First-principles data

[DFT-PBEsol] Ti2Ir3CuSi4 [P-4m2, No. 115] (remark: without LO-TO splitting): maximum zone-center phonon frequency (no LO-TO splitting) = 447 cm⁻¹